cleavage of SiCl4* into SiCl3* + Cl* on a NiSi2(111) slab terminated by Si and pre-covered by 3.5 CH3 per nm², 1.15 nm² cell / harmonic transition-state theory on RPBE//rev-vdW-DF2 (remark: the saddle is mainly another motion than the bond's breaking) / 300 °C reverse rate constant per site at unit coverages, log10(k/s⁻¹): -4.1 / log10(sr) at 300 °C, with sr the reactive sticking coefficient without blocking by the layer: -18.3
Y2O3(111) (bixbyite phase, hydroxylated, 3.1 μ-OH/nm²) + 3.1 adsorbed HCl/nm², 1.94 nm² cell / r2SCAN+rVV10 (remark: a rebuilt layer, which a real surface needn't reach) / highest occupied energy level in the top half of the slab with respect to vacuum: -6.12 eV / CBM of the slab's upper half vs. vacuum: -1.75 eV
gaseous SiH(NH2)3, name: triaminosilane / binary-encounter-Bethe (BEB) theory on G0W0 levels//ωB97X-D3(BJ) (remark: not checked against measurements) / electron-impact total ionization cross section (TICS) at 70 eV: 12.0 Å² / electron-impact total ionization cross section (TICS) at 100 eV: 11.7 Å² / electron-impact total ionization cross section (TICS) at 200 eV: 9.28 Å² / electron-impact total ionization cross section (TICS) at 500 eV: 5.43 Å² / electron-impact total ionization cross section (TICS) at 1000 eV: 3.29 Å²
TaN (tantalum nitride) (P-6m2), Sb solute, rich limits set by the pure elements or spontaneous vacancies, ignoring other compounds / optB86b-vdW on r2SCAN geometries (remark: not checked against measurements) / Ta-rich equilibrium activation enthalpy of interstitial diffusion, with its most stable site as the zero of energy: 13.28 eV / N-rich equilibrium activation enthalpy of interstitial diffusion, with its most stable site as the zero of energy: 15.95 eV
GeSe in non-crystalline form, reaction Ge-Se + HF → Ge-F + H-Se of one molecule with one Ge-Se bond, at one 2.4 Å bond picked as typical, with the attacked Ge bonded to 2 Se and 2 Ge, and the leaving Se to 2 Ge at an angle of 96° to the bond, in the product / r2SCAN+rVV10 (remark: a learned potential made the glass; the attacked bond doesn't fully break) / Ge–Se distance for the scissile bond (attacked to departing atom): 2.62 Å / d(Ge–F) between the attacked atom and the F from the molecule: 1.86 Å / distance between the attacking molecule's fluorine and the transferring hydrogen: 4.01 Å / distance of the transferred hydrogen atom from the leaving selenium atom: 1.55 Å
single Au adatom at a close-packed step of V(110) / RPBE (remark: the program warned about an electronic state) / adatom energy at the step bottom relative to the terrace: -0.168 eV
hexagonal La2O3, Co_La defect, charge +3, spin 5/2, about Cs symmetry, nucleus: Co with 4 O at 1.79 to 1.83 Å, part of the defect and with the most spin / r2SCAN on HSE06 geometries (remark: not checked against measurements; a lower, rearranged state exists) / CQ(⁵⁹Co): 61.7 MHz
amorphous In-Ga-Zn-O (In:Ga:Zn = 1:1:2), O atom (neighbours Ga at 1.94 Å (which has 4 O), Zn at 2.00 Å (4 O), Zn at 2.02 Å (3 O), Zn at 2.04 Å (4 O); 2.5 Å from the defect) at an O vacancy (charge 0; the missing O was bonded to 2 In and 2 Zn; nearest metals Zn at 1.6 Å, In at 1.9 Å, In at 2.4 Å, Zn at 2.6 Å and Ga at 3.3 Å), 1 eV broadening, energy scale calibrated to ZnO's measured peak / r2SCAN with a full core hole (remark: not checked against measurements; a learned potential made the glass) / cross section at the 1st of 2 maxima in the O K-edge NEXAFS spectrum: 1.40 Mb / σ_abs at O K-edge peak 2 of 2: 0.45 Mb
NH2/NH-terminated β-Si3N4(0001) (6.0 NH2 nm⁻², 6.0 NH nm⁻²), band of the symmetric Si-N stretch of NH bonded to two Si (mixed with the rock of CH3 bonded to Si; symmetric Si-C stretch of CH3 bonded to Si; one mode per cell) at the reacting site after the step N-H* + SiMe3Cl → N-SiMe2Cl* + CH4, 1.5 nm² cell / DFT-PBEsol (remark: the product may have lower forms) / mean internuclear distance r of the bonds taking part in the stretch: 1.722 Å
Ga_i point defect near the interface of a-Al2O3 on a-InGaZn4O7, 4.7 Å into the amorphous Al2O3 from interface 1, bonded to 5 O at charge +3, bonded to 1 Al + 2 O at charge +1 / TASK (remark: one site in one model; one charge is only metastable; not converged with the cell's size; the same calculation in HSE06 missed its lab check) / Et − Ev (+3/+2), a-InGaZn4O7: 2.39 eV
an O vacancy with added 2 H near the interface of amorphous SiO2 on β-Ga2O3(-201), 1.0 Å into the β-Ga2O3 from interface 1 / TASK (remark: one site in one model; a metastable level in HSE06; the passivant doesn't stay bonded at the defect; the defect moves or rebonds away from this site; its depth differs with its charge; the same calculation in HSE06 missed its lab check) / (+3/+2) defect level above EV of β-Ga2O3: 1.16 eV
amorphous In-Ga-Zn-O (In:Ga:Zn = 1:2:1), O vacancy holding one H (charge 0; as H on metal; the missing O was bonded to 1 In, 1 Ga and 1 Zn; nearest metals Zn at 1.7 Å, Ga at 2.0 Å, In at 2.6 Å, Ga at 3.1 Å and Ga at 3.3 Å) / hybrid DFT (HSE06) (remark: not checked against measurements; a learned potential made the glass; it may ionize in a larger cell) / energy relative to the average of the two neighboring charge states (positive if this form is never stable): 0.63 eV
adsorbate-free Al(111), band of the antisymmetric N-C stretch of CH3 bonded to N (mixed with the rock of CH3 bonded to N; the lower in wavenumber of 2 such; one mode per cell) at the reacting site after the step Hf(NMe2)4 → Hf(NMe2)3* + NMe2*, 1.1 nm² cell / r2SCAN+rVV10 (remark: not checked against measurements; the product may have lower forms) / infrared band strength per cell for out-of-plane polarisation: 0.0 km/mol
gold interstitial in amorphous W36Si14N50, relaxed from the largest voids, mean over sites / DFT (r2SCAN) (remark: a learned potential made the glass) / net atomic charge of Au from Bader analysis, saddle point of the easiest hop: -0.25 e / QTAIM atomic volume of Au at the saddle point of the hop with the smallest migration barrier: 22.2 Å^3 / Au magmom at the transition state of the easiest hop: 0 μB / d_min(Au–X), X = any atom, at the lowest-energy-barrier saddle point: 2.26 Å
EI fragmentation Ni(CO)3(OH2) + e⁻ → [H2O]⁺ + Ni(CO)3 + 2e⁻ (gas phase) / CCSD(T)//ωB97X-D3(BJ) (remark: not checked against measurements; some of this molecule's thresholds have a large triples correction) / reaction threshold energy from thermochemistry at 0 K: 12.88 eV
amorphous In-Ga-Zn oxide (In:Ga:Zn = 3:2:1), O atom (bonded to 3 In and 1 Ga; 3.30 Å from the defect) at interstitial H (charge -1; as a hydroxyl; nearest metals Ga at 2.4 Å, In at 2.7 Å, Ga at 2.8 Å, Ga at 3.0 Å and Ga at 3.0 Å) / DFT (r2SCAN) (remark: such values missed their lab check; a learned potential made the glass; metals trap two of the electrons, and in HSE06 such forms are almost never as stable as charge +1) / ¹⁷O quadrupolar coupling constant C_Q: 2.53 MHz / asymmetry parameter of the nuclear quadrupole interaction: 0.65